DFT-r2SCAN predicts that an interstitial O2 molecule in amorphous In-Ga-Zn oxide (In:Ga:Zn = 5:1:3) (charge 0, as a triplet O2 molecule, with O bonded to Zn at 2.18 Å, Zn at 2.28 Å, and O bonded to In at 2.60 Å) (remark: a learned potential made the glass) has a harmonic frequency of the defect's highest localized mode with the host clamped of 1285 cm⁻¹ and a Bader charge averaged over those O atoms of -0.19 e.
DFT-r2SCAN predicts that F-doped amorphous Ga-Zn-O (one F_O, Ga:Zn = 5:1) (fluoride-type F with two Ga nearest neighbors (1.92, 1.95 Å), defect in the +1 state) (remark: a learned potential made the glass) has a harmonic frequency of the defect's highest localized mode with the host clamped of 438 cm⁻¹ and an atoms-in-molecules (AIM) charge on that fluorine atom of -0.78 e.